Calculated properties

Nb2Cd2O7 [C2/m]
functional: DD-PBE0
computed energy gap: 5.53 eV